Computed values

Formula & Symmetry & System & Functional & Result \\
\hline
(110)-oriented In1 O3 Ta1 surface & C2/m & 12.5 Å thick film & HSE06 & computed bandgap 2.4 eV \\
Au1 N3 Zr4 & P6$_3$/mmc & - & WC & average DOS within approximately ±0.4 eV of the Fermi level 0.430 states/eV per atom \\